First-principles data

formula & symmetry & system & method & result \\
\hline
AuGa2La & No. 166 & neutral Ga antisite on the Au site, 32-atom cell & DFT-PBEsol & density of states within about 0.4 eV of the Fermi level 0.467 states/eV per atom \\
Al4Co2Pt & No. 12 & - & DFT-PBEsol & density of states within about 0.4 eV of the Fermi level 0.420 states/eV per atom; energy of mixing from Pt3Al4 and Co3Al4 in the R-3m structure 0.851 meV/atom \\
Au4AgIn & P2/m & - & DFT (LDA) & density of states within about 0.4 eV of the Fermi level 0.291 states/eV per atom \\
MnFePt2Ni4 & Pmm2 & neutral Mn vacancy, 32-atom cell & r2SCAN+rVV10 & density of states within about 0.4 eV of the Fermi level 0.586 states/eV per atom; spin polarisation near the Fermi level -39.88 %; net spin moment of the cell 38.58 μB; largest spin moment on one atom 3.877 μB \\